{"compound": "orthorhombic YInAl2O6", "space_group": "Pmn21, No. 31", "method": "DD-RSH-CAM with spin-orbit coupling", "theoretical bandgap difference (lowest direct − fundamental, DD-RSH-CAM) [eV]": 0.00}